Simulation summary

B6Ho2Ir4Li7 (space group P4/mbm) was studied in DFT (PBEsol), where its average volume per atom equals 12 Å^3/atom.

ScCo2Si (space group Fm-3m) was studied in r2SCAN meta-GGA, where its average volume per atom equals 13 Å^3/atom.